[transition-state theory on rev-vdW-DF2//r²SCAN+rVV10] a-Al2O3 with an OH site density of 7.2 sites/nm², reaction O-H* + HfCp(OMe)3 → O-Hf(OMe)3* + CpH (HfCp(OMe)3 = (cyclopentadienyl)trimethoxohafnium), 10 Pa gas pressure, 1.11 nm² cell (remark: this method missed its lab check on sticking probabilities; a higher saddle may lie on the way; a lower path may exist; crowded by its periodic images; one patch of a glass that a learned potential made; other bonds change too; the slab has a lower form; with estimated vibrations): log10 of the net rate per site in s⁻¹, ignoring competing reactions (150 °C) = 0.2, log10 of the net rate per site in s⁻¹, ignoring competing reactions (250 °C) = -0.9, log10 of the net rate per site in s⁻¹, ignoring competing reactions (350 °C) = -1.7, log10 of the net rate per site in s⁻¹, ignoring competing reactions (450 °C) = -2.2
[transition-state theory on r²SCAN+rVV10] clean Ru(0001), reaction Ru(EtCp)(NC4H4) → Ru(EtCp)* + NC4H4* (Ru(EtCp)(NC4H4) = (ethylcyclopentadienyl)(pyrrolyl)ruthenium) at a full inhibitor layer of bis(dimethylamino)dimethylsilane (bound by SiMe2(NMe2)2 → SiC6H17N2* + ½ H2; 1.9 per nm²), less one molecule per cell,, 10 Pa gas pressure, 1.57 nm² cell (remark: not checked against measurements; an unconfirmed saddle; with estimated vibrations): log10 of the net rate per site in s⁻¹, ignoring competing reactions (150 °C) = -3.4, log10 of the net rate per site in s⁻¹, ignoring competing reactions (250 °C) = -0.3, log10 of the net rate per site in s⁻¹, ignoring competing reactions (350 °C) = 0.8
[transition-state theory on ωB97M-V//r²SCAN+rVV10] a-SiO2 with an OH site density of 4.1 sites/nm², reaction RuCpEt(CO)2 → Ru(C5H5)Et(CO)* + CO (RuCpEt(CO)2 = dicarbonyl(cyclopentadienyl)(ethyl)ruthenium) at a full inhibitor layer of (dimethylamino)trimethylsilane (bound by SiMe3(NMe2) + H* → SiC3H9* + C2H7N; 2.8 per nm²), 10 Pa gas pressure, 1.45 nm² cell (remark: not checked against measurements; from a constrained structure, not a true saddle; one patch of a glass that a learned potential made; the final products' energy is unknown; the slab has a lower form; with estimated vibrations): log10 of the net rate per site in s⁻¹, ignoring competing reactions (150 °C) = -44.4, log10 of the net rate per site in s⁻¹, ignoring competing reactions (250 °C) = -36.1, log10 of the net rate per site in s⁻¹, ignoring competing reactions (350 °C) = -30.5
[transition-state theory on r²SCAN+rVV10] bare C54 TiSi2(001) surface, reaction Ru(dmpd)2 → Ru(dmpd)* + dmpd* (with further changes of bonds; Ru(dmpd)2 = bis(2,4-dimethylpentadienyl)ruthenium), 10 Pa gas pressure, 1.57 nm² cell (remark: this method missed its lab check on sticking probabilities; a higher saddle may lie on the way; crowded by its periodic images; includes a rearrangement of the surface; other bonds change too; the adsorbed molecule has a nearly broken bond; the product can fall back, so it assumes a further step that takes 1 s; the saddle may be that of another motion; the slab has a lower form; with estimated vibrations): log10 of the net rate per site in s⁻¹, ignoring competing reactions (150 °C) = -8.7, log10 of the net rate per site in s⁻¹, ignoring competing reactions (250 °C) = -4.8, log10 of the net rate per site in s⁻¹, ignoring competing reactions (350 °C) = -2.3, log10 of the net rate per site in s⁻¹, ignoring competing reactions (450 °C) = -1.7
[transition-state theory on optB88-vdW//r²SCAN+rVV10] clean TiN(100), reaction HfCp2Me2 → C12H15Hf* + H* (by C-H scission, with the H going to the surface's N; HfCp2Me2 = bis(cyclopentadienyl)dimethylhafnium), 10 Pa gas pressure, 1.16 nm² cell (remark: r2SCAN+rVV10 missed its lab check on sticking probabilities; the product can fall back, so it assumes a further step that takes 1 s; with estimated vibrations): log10 of the net rate per site in s⁻¹, ignoring competing reactions (150 °C) = -12.1, log10 of the net rate per site in s⁻¹, ignoring competing reactions (250 °C) = -12.3, log10 of the net rate per site in s⁻¹, ignoring competing reactions (350 °C) = -12.4, log10 of the net rate per site in s⁻¹, ignoring competing reactions (450 °C) = -12.5
[transition-state theory on HSE06-D3(BJ)//r²SCAN+rVV10] a-TiO2 with an OH site density of 4.1 sites/nm², reaction O-H* + Ru(EtCp)2 → O-Ru(EtCp)* + EtCpH (Ru(EtCp)2 = bis(ethylcyclopentadienyl)ruthenium) at a full inhibitor layer of acetic acid (bound by AcOH + OH* → C2H3O2* + H2O; 4.1 per nm²), less one molecule per cell,, 10 Pa gas pressure, 1.46 nm² cell (remark: not checked against measurements; an unconfirmed saddle; one patch of a glass that a learned potential made; the separated products may be too high; with estimated vibrations): log10 of the net rate per site in s⁻¹, ignoring competing reactions (150 °C) = -15.7, log10 of the net rate per site in s⁻¹, ignoring competing reactions (250 °C) = -13.4, log10 of the net rate per site in s⁻¹, ignoring competing reactions (350 °C) = -11.2
[transition-state theory on rev-vdW-DF2//r²SCAN+rVV10] clean Mo(110), reaction benzotriazole → C6H4N3* + H* (by C-H scission), 10 Pa gas pressure, 1.12 nm² cell (remark: this method missed its lab check on sticking probabilities; assumes that the H is carried off; with estimated vibrations): log10 of the net rate per site in s⁻¹, ignoring competing reactions (150 °C) = 4.3, log10 of the net rate per site in s⁻¹, ignoring competing reactions (250 °C) = 4.3, log10 of the net rate per site in s⁻¹, ignoring competing reactions (350 °C) = 4.3, log10 of the net rate per site in s⁻¹, ignoring competing reactions (450 °C) = 4.3
[transition-state theory on optB88-vdW//r²SCAN+rVV10] clean W(110), reaction HfCl4 → HfCl3* + Cl* at a full inhibitor layer of butylphosphonic acid (bound by BuPO3H2 → PC4H10O3* + ½ H2; 5.4 per nm²), 10 Pa gas pressure, 1.48 nm² cell (remark: not checked against measurements; from a constrained structure, not a true saddle; includes a rearrangement of the surface; the inhibitors move aside, over an unknown barrier; the product can fall back, so it assumes a further step that takes 1 s; the top may be a constrained point on the way into the layer; with estimated vibrations): log10 of the net rate per site in s⁻¹, ignoring competing reactions (150 °C) = -18.0, log10 of the net rate per site in s⁻¹, ignoring competing reactions (250 °C) = -14.7, log10 of the net rate per site in s⁻¹, ignoring competing reactions (350 °C) = -12.7
[transition-state theory on ωB97M-V//r²SCAN+rVV10] amorphous Si3N4, surface groups: 4.3 NH2/nm² + 4.3 NH/nm², reaction Ge2H6 → Ge2H5* + H* (with the H going to the surface's N, opening one of the surface's Si-N bonds), 10 Pa gas pressure, 1.16 nm² cell (remark: r2SCAN+rVV10 missed its lab check on sticking probabilities; its edge-sharing tetrahedra may be unusually reactive; one patch of a glass that a learned potential made; the product can fall back, so it assumes a further step that takes 1 s; the slab has a lower form; with estimated vibrations): log10 of the net rate per site in s⁻¹, ignoring competing reactions (150 °C) = -12.5, log10 of the net rate per site in s⁻¹, ignoring competing reactions (250 °C) = -12.5, log10 of the net rate per site in s⁻¹, ignoring competing reactions (350 °C) = -12.5, log10 of the net rate per site in s⁻¹, ignoring competing reactions (450 °C) = -12.5
[transition-state theory on r²SCAN+rVV10] a-HfO2 with an OH site density of 6.7 sites/nm², reaction C4H7O2* + H* → nPrCOOH at a full inhibitor layer of butanoic acid (bound by nPrCOOH + OH* → C4H7O2* + H2O; 5.0 per nm²), lateral cell area: 1.19 nm² (remark: this method missed its lab check on layers' densities and losses; one patch of a glass that a learned potential made; the loss may only thin the layer): log10 of the net rate per site in s⁻¹, ignoring competing reactions (150 °C) = -11.0, log10 of the net rate per site in s⁻¹, ignoring competing reactions (250 °C) = -5.2, log10 of the net rate per site in s⁻¹, ignoring competing reactions (350 °C) = -1.3, log10 of the net rate per site in s⁻¹, ignoring competing reactions (450 °C) = 1.5
[transition-state theory on optB88-vdW//r²SCAN+rVV10] clean Cu(100), reaction HfCl4 → HfCl3* + Cl* at a full inhibitor layer of aniline (bound by aniline → C6H6N* + ½ H2; 3.9 per nm²), 10 Pa gas pressure, 1.01 nm² cell (remark: not checked against measurements; the inhibitors move aside, over an unknown barrier; the product can fall back, so it assumes a further step that takes 1 s; the top may be a constrained point on the way into the layer; with estimated vibrations): log10 of the net rate per site in s⁻¹, ignoring competing reactions (150 °C) = -5.4, log10 of the net rate per site in s⁻¹, ignoring competing reactions (250 °C) = -6.7, log10 of the net rate per site in s⁻¹, ignoring competing reactions (350 °C) = -7.5
[transition-state theory on HSE06-D3(BJ)//r²SCAN+rVV10] hydroxylated m-ZrO2(-111) slab carrying 4.5 bridging OH per nm², reaction O-H* + Ru(PhEt)(Et-chd) → O-Ru(Et-chd)(PhEt·H)* (Ru(PhEt)(Et-chd) = (1-ethyl-1,4-cyclohexadiene)(ethylbenzene)ruthenium), 10 Pa gas pressure, 1.33 nm² cell (remark: r2SCAN+rVV10 missed its lab check on sticking probabilities; a higher saddle may lie on the way; a lower path may exist; the product can fall back, so it assumes a further step that takes 1 s; with estimated vibrations): log10 of the net rate per site in s⁻¹, ignoring competing reactions (150 °C) = -15.3, log10 of the net rate per site in s⁻¹, ignoring competing reactions (250 °C) = -14.7, log10 of the net rate per site in s⁻¹, ignoring competing reactions (350 °C) = -14.8, log10 of the net rate per site in s⁻¹, ignoring competing reactions (450 °C) = -14.9